HSE06 predicts that In4Se2S (Pnnm) has a calculated smallest direct gap of 0.64 eV.